First-principles data

r²SCAN+rVV10 gives Pb3Sc5 [#193] (remark: the magnetic order is undecided) a magnetic moment per atom of 0.00 μ_B/atom.

r²SCAN predicts that AlMo4V5 [#123] has a magnetic moment per atom of 0.00 μ_B/atom.

r²SCAN predicts that HfRh2Si [#225] has a magnetic moment per atom of 0.00 μ_B/atom.

r²SCAN+rVV10 predicts that cobalt(II) perchlorate [#148] (remark: the magnetic order is undecided) has a magnetic moment per atom of 0.27 μ_B/atom.

r²SCAN+rVV10 gives ordered Cd0.75Zn0.25Se [#121] a magnetic moment per atom of 0.00 μ_B/atom.

r²SCAN gives FGd4Na5O16Si4 [#82] (remark: the magnetic order is undecided) a magnetic moment per atom of 0.00 μ_B/atom.

r²SCAN gives Ba6La2Ga4O15 [Cc] a magnetic moment per atom of 0.00 μ_B/atom.

r²SCAN gives CuGeAsS [R3m] a magnetic moment per atom of 0.00 μ_B/atom.

r²SCAN predicts that AlBiO6Te [#149] has a magnetic moment per atom of 0.00 μ_B/atom.

HSEsol predicts that δ-strontium metasilicate has a magnetic moment per atom of 0.00 μ_B/atom.

r²SCAN predicts that IrLaSi [#198] has a magnetic moment per atom of 0.00 μ_B/atom.

HSE gives calcium triphosphide [#12] a magnetic moment per atom of 0.00 μ_B/atom.

r²SCAN gives Al3Hf2 [#43] a magnetic moment per atom of 0.00 μ_B/atom.

r²SCAN+rVV10 gives Au2Sb3 [#166] a magnetic moment per atom of 0.00 μ_B/atom.

r²SCAN predicts that Pd13Hg3 [Amm2] has a magnetic moment per atom of 0.00 μ_B/atom.

r²SCAN predicts that Sc4NiCd [F-43m] (remark: the magnetic order is undecided) has a magnetic moment per atom of 0.19 μ_B/atom.

r²SCAN predicts that RhTi [#123] (remark: the magnetic order is undecided) has a magnetic moment per atom of 0.00 μ_B/atom.

r²SCAN gives ThGeO4 [I41/amd] a magnetic moment per atom of 0.00 μ_B/atom.

r²SCAN predicts that magnesium selenite [#62] has a magnetic moment per atom of 0.00 μ_B/atom.

GGA-PBEsol predicts that HfN3Sc2 [#164] has a magnetic moment per atom of 0.00 μ_B/atom.

r²SCAN predicts that InSeY2 [#194] has a magnetic moment per atom of 0.00 μ_B/atom.

r²SCAN predicts that As2Te4Zr5 [#12] (remark: the magnetic order is undecided) has a magnetic moment per atom of 0.04 μ_B/atom.

r²SCAN+rVV10 predicts that CaLaN4 [#5] has a magnetic moment per atom of 0.00 μ_B/atom.

r²SCAN+rVV10 predicts that CuIn3Sb2Te2 [#35] has a magnetic moment per atom of 0.00 μ_B/atom.

r²SCAN gives ordered NiGe0.125Si0.875 [#2] a magnetic moment per atom of 0.00 μ_B/atom.

r²SCAN+rVV10 predicts that Gd3O7Ru [#63] (remark: the magnetic order is undecided) has a magnetic moment per atom of 0.36 μ_B/atom.

r²SCAN+rVV10 gives potassium metavanadate [#57] a magnetic moment per atom of 0.00 μ_B/atom.

r²SCAN gives B8CoRh18Zn10 [#127] a magnetic moment per atom of 0.00 μ_B/atom.

r²SCAN+U predicts that Li2NiO3 [#12] has a magnetic moment per atom of 0.00 μ_B/atom.

r²SCAN predicts that Rh5SnTi2 [#55] has a magnetic moment per atom of 0.00 μ_B/atom.

r²SCAN predicts that InNb5 [#123] has a magnetic moment per atom of 0.00 μ_B/atom.

r²SCAN+rVV10 predicts that TiP-type zirconium monoarsenide [#194] has a magnetic moment per atom of 0.00 μ_B/atom.